## Sb-doped ZnTe (10^18.02 cm⁻³) grown at 550 °C with an anion share of 1
VASP (PBEsol) results
remark: in holes, at the solubility limit
doping limit in cm⁻³ (log10): 18.24